DFT results

- CrTi3Se8 (chromium titanium selenide) [R-3m]: r2SCAN+rVV10 theoretical bandgap energy 0.0 eV
- PbFeGe3O7(OH)2·H2O [P21/m]: r2SCAN+U elastic stiffness C11 185 GPa, elastic stiffness C12 64.0 GPa, elastic stiffness C13 65.1 GPa, elastic stiffness C22 193 GPa, elastic stiffness C23 77.6 GPa, elastic stiffness C33 141 GPa
- Sc-Mg-Cu compound ScMgCu [P-62m]: r2SCAN DOS(EF) 0.82 per eV per atom
- AcCrRuO6 [C2]: r2SCAN+U E(VB) − E(VB−1) in the spin channel of the valence-band maximum 0.43 eV